{"formula": "cubic Cs2RbIrO6", "sg": "No. 225", "xc": "MACE-MPA-0 (machine-learned potential)", "VRH shear modulus G [GPa]": 8.02, "aggregate Young's modulus Y (VRH) [GPa]": 21.80, "elastic stiffness constant C11 [GPa]": 50.77, "elastic stiffness constant C12 [GPa]": 13.55, "elastic stiffness constant C44 [GPa]": 4.19, "Poisson's ratio (Voigt–Reuss–Hill average)": 0.360}
{"formula": "RbLiZnS2", "sg": "I-4m2", "xc": "GGA-PBEsol", "VRH shear modulus G [GPa]": 21.21, "aggregate Young's modulus Y (VRH) [GPa]": 52.52, "elastic stiffness constant C11 [GPa]": 81.74, "elastic stiffness constant C12 [GPa]": 11.01, "elastic stiffness constant C13 [GPa]": 17.02}